At the DFT-r2SCAN level, CdSeSn4Te4 in I4mm, No. 107 shows a crystal density of 6.398 g/cm^3, an average nearest-neighbour interatomic distance of 3.034 Å, a lattice parameter along the a axis of 4.426 Å, a lattice parameter c of 31.17 Å and a Cd-site bond length averaged over the 6 nearest neighbours of 3.107 Å.
Experiment gives CoAl (B2, Pm-3m) a density of 6.14 g/cm³ (from lattice parameters). According to DFT-r2SCAN, CoAl in P4/mmm has a crystal density of 6.341 g/cm^3, an average nearest-neighbour interatomic distance of 2.445 Å, a lattice parameter along the a axis of 2.822 Å, a lattice parameter c of 2.825 Å and a Co-site bond length averaged over the 12 nearest neighbours of 2.571 Å.
According to DFT-HSE06, K4TeSe in P4/mmm has a crystal density of 2.399 g/cm^3, an average nearest-neighbour interatomic distance of 3.408 Å, a lattice parameter along the a axis of 5.612 Å, a lattice parameter c of 7.978 Å and a K-site bond length averaged over the 10 nearest neighbours of 3.763 Å.
According to DFT-r2SCAN, In3SeS in P2/m has a crystal density of 5.823 g/cm^3, an average nearest-neighbour interatomic distance of 2.798 Å, a lattice parameter along the a axis of 6.942 Å, a cell length b of 4.010 Å, a lattice parameter c of 9.616 Å and a cell angle beta (conventional cell) of 104.0 deg.
According to DFT-r2SCAN, V6Mo3ZnW2 in Immm has a crystal density of 9.976 g/cm^3, an average nearest-neighbour interatomic distance of 2.621 Å, a lattice parameter along the a axis of 4.289 Å, a cell length b of 6.126 Å, a lattice parameter c of 13.01 Å and a W-site bond length averaged over the 8 nearest neighbours of 2.627 Å.
According to DFT-r2SCAN, ordered HgS0.8Se0.2 in I4/mmm, No. 139 has a crystal density of 9.256 g/cm^3, an average nearest-neighbour interatomic distance of 2.740 Å, a lattice parameter along the a axis of 3.937 Å, a lattice parameter c of 28.02 Å and a Hg-site bond length averaged over the 6 nearest neighbours of 2.790 Å.
According to DFT-r2SCAN, InGaSeS in Pm has a crystal density of 4.092 g/cm^3, an average nearest-neighbour interatomic distance of 2.434 Å, a lattice parameter along the a axis of 6.916 Å, a cell length b of 3.786 Å, a lattice parameter c of 9.748 Å and a cell angle beta (conventional cell) of 110.0 deg.
According to DFT-r2SCAN, TaNbPt2 in C2/m has a crystal density of 17.01 g/cm^3, an average nearest-neighbour interatomic distance of 2.782 Å, a lattice parameter along the a axis of 9.265 Å, a cell length b of 5.577 Å, a lattice parameter c of 6.826 Å and a cell angle beta (conventional cell) of 132.7 deg.